Simulation summary

When Ga<sub>3</sub>InP<sub>3</sub>Sb (space group P3m1) is calculated with HISS+SOC (remark: doubtful: the gap is so narrow that the bands may be inverted), the CBM effective mass is 0.19 m_0.

We ran rev-vdW-DF2 on I<sub>2</sub>Se<sub>2</sub>Zr (space group P-1) (remark: doubtful) and found that its CBM effective mass is 1.45 m_0.

When BiN<sub>2</sub>SbSr<sub>6</sub> (space group Fm-3m) is calculated with LDA (remark: doubtful: the gap is so narrow that the bands may be inverted), the CBM effective mass is 0.16 m_0.

We ran GAM on AlGa<sub>3</sub>SeTe<sub>5</sub> (space group Cm) and found that its CBM effective mass is 0.17 m_0.

We ran r²SCAN on CaS<sub>3</sub>Sn<sub>2</sub> (space group I4/mmm) and found that its CBM effective mass is 0.12 m_0.

When GaGeSbSe (space group P3m1) is calculated with r2SCAN+D3(BJ), the CBM effective mass is 0.17 m_0.

We ran GGA-PBEsol on Ba5TaNb3O15 (space group P3m1) and found that its CBM effective mass is 0.91 m_0.

When Na3HClF (space group C2/m) is calculated with GGA-PBEsol, the CBM effective mass is 0.49 m_0.

We ran GGA-PBEsol on K<sub>2</sub>Li<sub>2</sub>O<sub>4</sub>Pb (space group C2/m) and found that its CBM effective mass is 0.43 m_0.

When BaTeSe2 (space group C2/c) is calculated with r²SCAN, the CBM effective mass is 0.32 m_0.

When a sheet of InSbS (space group C2/m) (2 layers) is calculated with mTASK (remark: doubtful), the CBM effective mass is 0.38 m_0.

When As<sub>2</sub>Ba<sub>3</sub>O<sub>2</sub>Se<sub>6</sub> (space group P-3m1) is calculated with r²SCAN (remark: doubtful), the CBM effective mass is 0.32 m_0.

When a sheet of HRhS<sub>2</sub> (space group Pmn2<sub>1</sub>) (2 layers thick) is calculated with LDA (remark: doubtful), the CBM effective mass is 0.20 m_0.

When a sheet of SSeZr (space group Pmn2<sub>1</sub>) (3 layers thick) is calculated with r2SCAN+D3(BJ)-ATM, the CBM effective mass is 0.72 m_0.

We ran r2SCAN+D3(BJ) on Cl<sub>2</sub>S<sub>2</sub>U (space group R-3m) (remark: doubtful) and found that its CBM effective mass is 5.22 m_0.

When MgPb<sub>6</sub>S<sub>8</sub>Zn (space group P-1) is calculated with r²SCAN (remark: doubtful), the CBM effective mass is 0.28 m_0.